With hybrid DFT (HSE06), we obtain for a missing Sb atom in YSbS3 [#11] (remark: further charges may be stable) a (1+/3−) level relative to the valence band maximum of 0.60 eV and a (1+/3−) level's depth below the conduction band minimum of 0.79 eV.
Calculations on a missing As atom in ordered GaSb0.25As0.75 [#215] with hybrid DFT (HSE06) yield a (1+/1−) level relative to the valence band maximum of 0.33 eV and a (1+/1−) level's depth below the conduction band minimum of 0.53 eV.
Calculations on a substitutional Nb impurity at the Hf site in Ca2Al2Hf2O9 (calcium aluminum hafnium oxide) [#60] with r2SCAN with HSE06 band edges yield a (2−/3−) level relative to the valence band maximum of 6.77 eV and a (2−/3−) level's depth below the conduction band minimum of 0.07 eV.
Calculations on a missing Si atom in chalcopyrite CdSiSb2 with hybrid DFT (HSE06) (remark: further charges may be stable) yield a (0/2−) level relative to the valence band maximum of 0.61 eV, a (0/2−) level's depth below the conduction band minimum of 0.33 eV, a (2−/3−) level relative to the valence band maximum of 0.77 eV and a (2−/3−) level's depth below the conduction band minimum of 0.17 eV.
With hybrid DFT (HSE06), we obtain for a substitutional Sb impurity at the Te site in Nb2SiTe4 [#14] (4e site (0.44, 0.02, 0.62)) a (0/1−) level relative to the valence band maximum of 0.04 eV and a (0/1−) level's depth below the conduction band minimum of 0.33 eV.
Calculations on a missing O atom in dibarium trisilicate (Ba2Si3O8) [#14] (4e site (0.23, 0.23, 0.48)) with r2SCAN with HSE06 band edges (remark: further charges may be stable) yield a (2+/1+) level relative to the valence band maximum of 3.02 eV and a (2+/1+) level's depth below the conduction band minimum of 3.28 eV.
With hybrid DFT (HSE06), we obtain for interstitial Te in Sc2TeS2 [Immm] (remark: further charges may be stable) a (4+/0) level relative to the valence band maximum of 0.02 eV and a (4+/0) level's depth below the conduction band minimum of 1.51 eV.
With hybrid DFT (HSE06), we obtain for a missing Se atom in Bi2Se2S [#160] (position 3a, x/a = 0, y/b = 0, z/c = 0.39) (remark: further charges may be stable) a (2+/0) level relative to the valence band maximum of 0.94 eV and a (2+/0) level's depth below the conduction band minimum of 0.17 eV.